* [YCl(H<sub>2</sub>O)<sub>7</sub>]2+ cation in aqueous media, dodecahedral, singlet: B3LYP-D4/C-PCM with no outer waters highest harmonic wavenumber 3842 cm-1
* aqueous [Mn(H2PO4)(H2O)5]⁺, octahedral, sextet, ligand bound by 1 phosphoryl O, protonated at phosphoryl O ×2; ligand, in any protonation state: phosphate: B3LYP-D4/C-PCM with no outer waters highest harmonic wavenumber 3833 cm-1
* aqueous C10H12N2O8⁴⁻, singlet; ligand, in any protonation state: ethylenediaminetetraacetate: B3LYP-D4/C-PCM with no outer waters highest harmonic wavenumber 3096 cm-1
* [RuF(OH)<sub>2</sub>(H<sub>2</sub>O)<sub>3</sub>]⁰(aq), octahedral, doublet: B3LYP-D4/C-PCM with no outer waters highest harmonic wavenumber 3809 cm-1
* aqueous [Fe(NH3)(H2O)5]³⁺, octahedral, sextet: B3LYP-D4/C-PCM with no outer waters highest harmonic wavenumber 3797 cm-1
* aqueous [Fe(CH2O2)(OH)(H2O)4]²⁺, octahedral, sextet, ligand bound by 1 carboxyl O, protonated at carboxyl O; ligand, in any protonation state: formate: B3LYP-D4/C-PCM with no outer waters highest harmonic wavenumber 3810 cm-1
* [Zn(C<sub>2</sub>HO<sub>4</sub>)(H<sub>2</sub>O)<sub>4</sub>]+ in aqueous media, octahedral, singlet, ligand bound by 2 carboxyl O, protonated at carboxyl O; ligand, in any protonation state: oxalate: B3LYP-D4/C-PCM with no outer waters highest harmonic wavenumber 3825 cm-1
* [Sr(C<sub>3</sub>H<sub>2</sub>O<sub>4</sub>)(H<sub>2</sub>O)<sub>6</sub>]⁰(aq), square antiprismatic, singlet, ligand bound by 2 carboxyl O; ligand, in any protonation state: malonate: B3LYP-D4/C-PCM with no outer waters highest harmonic wavenumber 3851 cm-1
* [CrF<sub>6</sub>]³⁻ trianion in the aqueous phase, octahedral, quartet: B3LYP-D4/C-PCM with no outer waters highest harmonic wavenumber 470 cm-1
* [Sn(C<sub>2</sub>O<sub>4</sub>)(OH)<sub>2</sub>(H<sub>2</sub>O)<sub>2</sub>]⁰(aq), octahedral, singlet, ligand bound by 2 carboxyl O; ligand, in any protonation state: oxalate: B3LYP-D4/C-PCM with no outer waters highest harmonic wavenumber 3778 cm-1
* [Ru(NH<sub>2</sub>OH)(H<sub>2</sub>O)<sub>5</sub>]2+ cation in aqueous media, octahedral, singlet, ligand bound by 1 amine N, protonated at O on N; ligand, in any protonation state: hydroxylamine: B3LYP-D4/C-PCM with no outer waters highest harmonic wavenumber 3809 cm-1
* [Ru(C<sub>6</sub>H<sub>12</sub>NO<sub>4</sub>)(H<sub>2</sub>O)<sub>2</sub>]2+ cation in aqueous media, octahedral, doublet, ligand bound by 2 alcohol OH, 1 amine N and 1 carboxyl O, protonated at coordinated alcohol O ×2; ligand, in any protonation state: bicinate: B3LYP-D4/C-PCM with no outer waters highest harmonic wavenumber 3800 cm-1
* aqueous [La(H3SiO4)(H2O)7]²⁺, square antiprismatic, singlet, ligand bound by 1 O, protonated at O ×3; ligand, in any protonation state: silicate: B3LYP-D4/C-PCM with no outer waters highest harmonic wavenumber 3843 cm-1
* [InF<sub>6</sub>]³⁻ trianion in the aqueous phase, octahedral, singlet: B3LYP-D4/C-PCM with no outer waters highest harmonic wavenumber 437 cm-1
* [Cu(SO<sub>4</sub>)<sub>2</sub>(H<sub>2</sub>O)<sub>4</sub>]²⁻ dianion in the aqueous phase, octahedral, doublet, ligand bound by 2 sulfuryl O; ligand, in any protonation state: sulfate: B3LYP-D4/C-PCM with no outer waters highest harmonic wavenumber 3817 cm-1
* aqueous [HfCl(H2O)7]³⁺, dodecahedral, singlet: B3LYP-D4/C-PCM with no outer waters highest harmonic wavenumber 3808 cm-1
* [ZrCl<sub>3</sub>(OH)(H<sub>2</sub>O)<sub>2</sub>]⁰(aq), distorted octahedral, singlet: B3LYP-D4/C-PCM with no outer waters highest harmonic wavenumber 3870 cm-1
* [Zr(C<sub>6</sub>H<sub>5</sub>O<sub>7</sub>)(OH)(H<sub>2</sub>O)<sub>4</sub>]⁰(aq), square antiprismatic, singlet, ligand bound by 1 alcohol O and 2 carboxyl O, protonated at carboxyl O; ligand, in any protonation state: citrate: B3LYP-D4/C-PCM with no outer waters highest harmonic wavenumber 3831 cm-1
* [AsO<sub>2</sub>(HO<sub>2</sub>)<sub>2</sub>(OH)]²⁻ dianion in the aqueous phase, trigonal bipyramidal, singlet, ligand bound by 2 O, protonated at O ×2; ligand, in any protonation state: peroxide: B3LYP-D4/C-PCM with no outer waters highest harmonic wavenumber 3752 cm-1
* [PdCl(H<sub>2</sub>O)<sub>3</sub>]+ in aqueous media, square planar, singlet: B3LYP-D4/C-PCM with no outer waters highest harmonic wavenumber 3780 cm-1
* [In(C<sub>3</sub>H<sub>5</sub>O<sub>3</sub>)(H<sub>2</sub>O)<sub>4</sub>]2+ cation in aqueous media, octahedral, singlet, ligand bound by 1 alcohol OH and 1 carboxyl O, protonated at coordinated alcohol O; ligand, in any protonation state: L-lactate: B3LYP-D4/C-PCM with no outer waters highest harmonic wavenumber 3794 cm-1
* [VOCl<sub>2</sub>(OH)(H<sub>2</sub>O)<sub>2</sub>]⁰(aq), distorted octahedral, singlet: B3LYP-D4/C-PCM with no outer waters highest harmonic wavenumber 3830 cm-1
* C<sub>5</sub>HF<sub>6</sub>O<sub>2</sub> monoanion in an aqueous medium, singlet; ligand, in any protonation state: hexafluoroacetylacetonate: B3LYP-D4/C-PCM with no outer waters highest harmonic wavenumber 3231 cm-1
* [Ni(C<sub>3</sub>H<sub>6</sub>NO<sub>3</sub>)(H<sub>2</sub>O)<sub>4</sub>]+ in aqueous media, octahedral, triplet, ligand bound by 1 amine N and 1 carboxyl O, protonated at alcohol O; ligand, in any protonation state: L-serinate: B3LYP-D4/C-PCM with no outer waters highest harmonic wavenumber 3829 cm-1
* [Ga(SO<sub>3</sub>)(H<sub>2</sub>O)<sub>5</sub>]+ in aqueous media, octahedral, singlet, ligand bound by 1 O; ligand, in any protonation state: sulfite: B3LYP-D4/C-PCM with no outer waters highest harmonic wavenumber 3796 cm-1
* [Al(H<sub>3</sub>SiO<sub>4</sub>)(H<sub>2</sub>O)<sub>5</sub>]2+ cation in aqueous media, octahedral, singlet, ligand bound by 1 O, protonated at O ×3; ligand, in any protonation state: silicate: B3LYP-D4/C-PCM with no outer waters highest harmonic wavenumber 3808 cm-1
* [Co(O<sub>2</sub>)(H<sub>2</sub>O)<sub>5</sub>]+ in aqueous media, octahedral, quintet, ligand bound by 1 O; ligand, in any protonation state: peroxide: B3LYP-D4/C-PCM with no outer waters (remark: a ligand is largely a radical, so the oxidation state is only formal) highest harmonic wavenumber 3828 cm-1
* NH<sub>4</sub>⁺(aq), singlet: B3LYP-D4/C-PCM with no outer waters highest harmonic wavenumber 3520 cm-1
* [Zn(C<sub>6</sub>H<sub>5</sub>O<sub>7</sub>)(OH)(H<sub>2</sub>O)]²⁻ dianion in the aqueous phase, distorted trigonal bipyramidal, singlet, ligand bound by 1 alcohol OH and 2 carboxyl O, protonated at coordinated alcohol O; ligand, in any protonation state: citrate: B3LYP-D4/C-PCM with no outer waters highest harmonic wavenumber 3834 cm-1
* [Co(NH<sub>3</sub>)<sub>5</sub>(H<sub>2</sub>O)]3+ cation in aqueous media, octahedral, singlet: B3LYP-D4/C-PCM with no outer waters highest harmonic wavenumber 3788 cm-1
* [In(C<sub>4</sub>H<sub>4</sub>O<sub>6</sub>)(OH)(H<sub>2</sub>O)<sub>2</sub>]⁰(aq), distorted octahedral, singlet, ligand bound by 1 alcohol OH and 2 carboxyl O, protonated at alcohol O and coordinated alcohol O; ligand, in any protonation state: L-tartrate: B3LYP-D4/C-PCM with no outer waters highest harmonic wavenumber 3807 cm-1
* [TiF<sub>3</sub>(H<sub>2</sub>O)<sub>3</sub>]⁰(aq), octahedral, doublet: B3LYP-D4/C-PCM with no outer waters highest harmonic wavenumber 3836 cm-1